Simulation summary

V2AlO4 (I41/amd) by r²SCAN (remark: doubtful) => electronic density of states near the Fermi level (within about 0.4 eV) 0.243 states/eV per atom